Calculated properties

compound, space group, theory, volume [Å³ per atom]
BaRh3As2, C2/m, r²SCAN, 19.9